DFT results

Task: estimate the SevenNet-l3i5 (machine-learned potential) result for MoSi2C3 in Imm2 (remark: without LO-TO splitting).
Answer: highest phonon wavenumber at q = 0 (without LO–TO splitting) 792 1/cm

Task: estimate the EAM (force field) result for Fe3PtPdNi in Amm2 (remark: without LO-TO splitting).
Answer: highest phonon wavenumber at q = 0 (without LO–TO splitting) 260 1/cm